Simulation summary

bare Mo(110) versus amorphous SiO2 with 4.1 OH per nm², initial uptake of bis(tert-butylimido)bis(dimethylamido)molybdenum after the inhibitor acetylacetone (enol) (100 Pa; a full layer wherever it stays), precursor at 10 Pa by transition-state theory on optB88-vdW//r2SCAN+rVV10 (no better than guessing on published processes) (remark: r2SCAN+rVV10 missed its lab check on sticking probabilities; first steps on ideal surfaces, not a film's selectivity; one patch of a glass that a learned potential made; the slab has a lower form; this approach missed its lab check on selectivity; uptake on Mo(110) may be too low; uptake on SiO2 may be too high) => orders of magnitude by which uptake on Mo(110) is faster than on SiO2 at 150 °C -53.4, orders of magnitude by which uptake on Mo(110) is faster than on SiO2 at 250 °C -45.1, orders of magnitude by which uptake on Mo(110) is faster than on SiO2 at 350 °C -39.5